Computed values

HSE06 on r²SCAN geometries gives an In atom (bonded to 5 O; 2.74 Å from the defect) at interstitial H (charge +1; as a hydroxyl; nearest metals In at 2.5 Å, Ga at 2.6 Å, In at 2.7 Å, In at 2.7 Å and In at 2.8 Å) in a-InGaZnO (In:Ga:Zn = 3:1:1) (remark: such values missed their lab check, which had only other elements; a learned potential made the glass) a quadrupole coupling C_Q of ¹¹⁵In of 187 MHz.

r²SCAN+rVV10 gives the carbon interstitial (C_{i}) in alpha-OSn (P4/nmm) a Bader charge of the C atom (defect charge -2) of -1.62 e.

ωB97M-V//ωB97X-D3(BJ) predicts that the dissociation of gaseous CH2=CHCN into CH2CCN and H (parent molecule: acrylonitrile) (remark: not checked against measurements) has a bond dissociation energy at 0 K of 4.49 eV.

r²SCAN-D4//ωB97M-V predicts that the gas-phase reaction CrO2Et2 → CrO2HEt + C2H4 (remark: not checked against measurements) has an activation enthalpy at 298 K (one step) of 146.1 kJ/mol.

r2SCAN predicts that an In atom (bonded to 5 O; to 6 O without the defect; 2.06 Å from the defect) at an O vacancy (charge +2; the missing O was bonded to 3 In; nearest metals In at 2.1 Å, In at 2.1 Å, In at 2.3 Å, In at 3.5 Å and In at 3.6 Å) in a-In2O3 (remark: such values missed their lab check, which had only other elements; a learned potential made the glass; includes a lasting rearrangement of the glass) has a quadrupole coupling C_Q of ¹¹⁵In of 222 MHz and a field-gradient asymmetry η of 0.45.

DD-PBE0 on HSE06 geometries gives the vacancy-aluminum pair (V_{O}–Al_{Zr}) in monoclinic HfO4Zr (Pc) (polar orthorhombic phase, Hf and Zr in alternate (001) planes, charge +2, spin 1/2, on the O site with 2 Hf and 2 Zr at a mean 2.19 Å, about C1 symmetry, nucleus: O with 2 Zr at 2.04 to 2.29 Å and 1 Hf at 2.07 Å, 2.61 Å from the atom with the most spin) an isotropic ¹⁷O hyperfine coupling a of -15.3 MHz, an axial ¹⁷O hyperfine coupling b (A∥ = a + 2b) of -12.1 MHz, a quadrupole coupling eQVzz/h of ¹⁷O of 1.65 MHz and a net spin on the atom (in its Voronoi cell) of 0.069 electrons.

r²SCAN+rVV10 gives wurtzite GaN in which Zn replaces 2.08% of the cations and O replaces 2.08% of the anions (stress-free, one quasi-random Ga47ZnN47O cell) a mean Born effective charge of Ga (perpendicular to c) of 2.64 e, a mean Born effective charge of Ga (along c) of 2.77 e, a mean Born effective charge of Zn (perpendicular to c) of 1.89 e, a mean Born effective charge of Zn (along c) of 2.08 e, a mean Born effective charge of N (perpendicular to c) of -2.62 e and a mean Born effective charge of N (along c) of -2.75 e.

RPBE//rev-vdW-DF2 gives Cp/RhAl(110) (Al/Rh-terminated) (1.77 nm² cell) (remark: not checked against measurements) a mean formation energy per adsorbate (0.6 per nm², against CH4(g) and H2(g)) of 6.60 eV, a mean formation energy per adsorbate (1.1 per nm², against CH4(g) and H2(g)) of 6.62 eV, a mean formation energy per adsorbate (1.7 per nm², against CH4(g) and H2(g)) of 6.68 eV, a mean formation energy per adsorbate (2.3 per nm², against CH4(g) and H2(g)) of 6.74 eV, a mean formation energy per adsorbate (2.8 per nm², against CH4(g) and H2(g)) of 6.96 eV and a mean formation energy per adsorbate (3.4 per nm², against CH4(g) and H2(g)) of 7.08 eV.